added hydrogen atom in amorphous Ru37Ta37N26, in one cell, at the highest saddle of the easiest endless path, with nearby atoms Ru 1.67, Ta 1.78, Ta 1.81 Å away
functional: DFT (r2SCAN)
remark: a learned potential made the glass
H imaginary frequency, lowest of 3 modes, frozen-host approximation: 602 1/cm
second-highest of the three vibrational frequencies of H in the frozen host: 1741 1/cm
frequency of the highest of three localized H vibrations with the host held fixed: 2036 1/cm

cubic diamond (C), substitutional platinum atom, charge -1, spin 3/2, about Td symmetry, nucleus: C with 3 C at 1.49 Å and 1 Pt at 1.88 Å, 1.88 Å from the atom with the most spin, mean of 4 alike
functional: r2SCAN on HSE06 geometries
remark: in a test radical the isotropic part was over 25% off the all-electron value
isotropic ¹³C hyperfine coupling constant: 15.1 MHz
axial component b of the carbon-13 hyperfine tensor (A∥ = a + 2b): 11.8 MHz

water attack with Si–N bond rupture, facilitated by H3PO4 in aqueous solution, on SiH-NH at a corner of the Si4(NH)6 cage (a silicon nitride cluster with H on all other corners), microsolvated by 3 extra waters, 1 mol/L etchant, associative route
functional: ωB97M-V/SMD//B3LYP-D4
remark: this method missed its lab check; rough, as its top isn't a saddle; ωB97M-V's Si-N barriers are far below those from measured etch rates
ΔG‡ at 25 °C (maximum rise in G from the reactants or any prior minimum): 12.6 kJ mol⁻¹
log10 of the pseudo-first-order Eyring rate constant per bond in s⁻¹ at 25 °C and 1 mol/L etchant: 10.6

reactant complex of the gas-phase protolysis Pt(CH3)2CpCl + HCl → Pt(CH3)CpCl2 + CH4, singlet state
functional: ωB97X-D3(BJ)
ΔS with respect to the free reactants at 298 K and 1 bar: -127.1 J/(mol K)
Hirshfeld group charge Q of the atoms originating from the first reactant: 0.08 e